r²SCAN predicts that the (110) surface of CuAu5Sn4 [I4] (17.8 Å film) has an E$_{vac}$ − E$_{F}$ of 4.39 eV. r2SCAN+SOC gives the (100) facet of BaGa$_{2}$Si$_{2}$ [Cmcm, orthorhombic] (8.5 Å film) an E$_{vac}$ − E$_{F}$ of 3.31 eV. r²SCAN predicts that the (10$\bar{1}$0) facet of Sc$_{2}$Rh$_{4}$ZnSn [R$\bar{3}$m, rhombohedral] (5.1 Å film) has an E$_{vac}$ − E$_{F}$ of 3.90 eV. r²SCAN predicts that a (010) slab of Ca$_{6}$Pd$_{5}$Ag (about 15 Å thick ({110} on the underlying cubic axes)) has an E$_{vac}$ − E$_{F}$ of 2.81 eV.